Computed values

When La5CuBi3 [P63/mcm] is calculated with r2SCAN+rVV10, the dν/dP of the highest-wavenumber mode is 2.6 cm-1/GPa and the Grüneisen constant of the highest-frequency vibration is 1.10.